{"compound": "chalcopyrite CdGeP2", "space_group": "I-42d", "system": "F substituting for P, 1 in 16", "experimental value": "undoped CdGeP2 (chalcopyrite, I-42d): band gap 1.72 eV (298 K, direct)", "method": "SCAN+rVV10", "theoretical widest DOS gap near the Fermi level EF [eV]": 0.666, "theoretical HOMO-LUMO gap [eV]": 0.666}